Computed values

monoclinic strontium zinc tungstate, (010) surface by r²SCAN → E$_{vac}$ − E$_{VBM}$ 6.2 eV
ZnBeGaPN$_{4}$ in Pc, (010) surface by r²SCAN → E$_{vac}$ − E$_{VBM}$ 5.7 eV
SrCu2ThS4 in P2/m, (100) surface by r²SCAN → E$_{vac}$ − E$_{VBM}$ 5.6 eV
Ca2InTaO6 in P21/c, (100) surface by r²SCAN → E$_{vac}$ − E$_{VBM}$ 6.0 eV